- Ir3Ge7 (space group Im-3m), element: Ge: PBEsol, harmonic 1D u_rms (Ge, 298 K, PBEsol) 0.071 Å